| Compound | Symmetry | Case | Method | Remark | Result |
|---|---|---|---|---|---|
| ScZrRuFe | F-43m | - | PBEsol+SOC | - | density of states within about 0.2 eV of the Fermi level 0.786 states/eV per atom |
| Sr2Ag | C2/m | (010) surface, 8.6 Å film | r2SCAN | - | density of states within about 0.2 eV of the Fermi level 0.815 states/eV per atom |
| La8AgCu2 | C2/m | (110) face, t_film = 14.8 Å | r2SCAN+SOC | - | density of states within about 0.2 eV of the Fermi level 1.105 states/eV per atom |
| Au5Cu6Zn | Immm | (001) face, t_film = 11.8 Å | HSE06 | doubtful | density of states within about 0.2 eV of the Fermi level 0.269 states/eV per atom |
| Sc5PtAu4 | P4/mmm | (101) face, t_film = 9.9 Å | HSE03 | - | density of states within about 0.2 eV of the Fermi level 0.492 states/eV per atom |
| TiNbMo2N4 | P-6m2 | - | PBEsol | - | density of states within about 0.2 eV of the Fermi level 0.404 states/eV per atom; shear modulus (Hill average) 239.5 GPa; Young's modulus (Hill average) 583.0 GPa; elastic constant C11 607.3 GPa; elastic constant C12 179.1 GPa; elastic constant C13 186.0 GPa |
| Fe3Ga2 | R-3m | - | LDA | - | density of states within about 0.2 eV of the Fermi level 0.698 states/eV per atom; spin polarisation near the Fermi level -24.56 %; largest spin moment on one atom 2.093 μB |
| NiCu3 | Pmmn | (001) face, t_film = 17.2 Å | r2SCAN | - | density of states within about 0.2 eV of the Fermi level 0.428 states/eV per atom |